[PBEsol+SOC] LiRuBr4 (I-4): max. abs. orbital moment on a single atom = 0.283 μB
[PBEsol+SOC] BaFeLaO4 (I4mm): max. abs. orbital moment on a single atom = 0.072 μB
[PBEsol+SOC] Fe3O4 (Fd-3m): max. abs. orbital moment on a single atom = 0.089 μB
[rVV10+SOC] Mo2S3Se3V (P3m1): max. abs. orbital moment on a single atom = 0.013 μB
[PBEsol+SOC] CrFe2Pd2 (I4/mmm), at 3 GPa (remark: doubtful): max. abs. orbital moment on a single atom = 0.062 μB